Calculated properties

| Formula | Space group | Case | Method | Remark | Result |
|---|---|---|---|---|---|
| excess Sc atom dissolved in methylated organosilicate (SiCOH), one –CH3 per Si | - | charge state +1, averaged over cells | r2SCAN | the glass is a bond-switching model; a saddle is unconfirmed; charge or spin leaves the guest in some cells | Sc Bader charge, transition-state configuration of migration 2.04 e; transition-state total magnetic moment for migration 0.0 Bohr magnetons; minimum Sc–neighbour separation at the saddle point of the migration path 1.80 Å; elastic strain energy of the glass network at the migration transition state 10.75 eV |
| osmium (Os) | P63/mmc | Sc diffusion via vacancies, Os-site substitutional–vacancy pair, vacancy also on the Os site | r2SCAN | - | Bader charge of Sc in the lowest-energy configuration 1.56 e; magnetic moment of Sc in the lowest-energy state 0 Bohr magnetons; ground-state relaxation volume 0.2 Å3; minimum Sc-Os distance in the ground state 2.67 Å |
| an extra Sc atom in fluorosilicate glass (SiOF) with 7% F | - | charge +3, mean over cells' lowest sites | r2SCAN | the glass is a bond-switching model | Bader charge of Sc 2.20 e; M_tot 0.0 Bohr magnetons |